r²SCAN+rVV10 run on bare monoclinic HfO2(-111), O atom (bonded to C; 2.7 Å above the adsorbate-free surface's top heavy atom; one of 2 alike) of intact adsorbed W(CO)6, coverage 0.76 per nm² finished: O–C bond length = 1.15 Å